First-principles data

Within TASK, near-interfacial V_O in model 2 of an amorphous SiO₂/InGaZnO₄ bilayer, both layers amorphous (within a-InGaZnO₄, 4.2 Å beyond interface 1, first shell of 3 Ga) (remark: one site in one model; a metastable level in HSE06; the glass itself may hold the carrier; includes a wider rearrangement of the stack; not converged with the cell's size; a lower structure may be missing; the same calculation in HSE06 missed its lab check) is found to have an E(+2/+1) − EV, with EV of amorphous InGaZnO₄ of 2.36 eV. Within HISS, defect complex V_O + 2 H near the heterointerface of an amorphous Al₂O₃ film on amorphous InGaZnO₄ (within non-crystalline Al₂O₃, 1.2 Å from interface no. 1) (remark: one site in one model; one charge is only metastable; the passivant doesn't stay bonded at the defect; includes a wider rearrangement of the stack; its depth differs with its charge; the same calculation in HSE06 missed its lab check) is found to have an E(+2/0) − EV, with EV of amorphous InGaZnO₄ of 4.37 eV.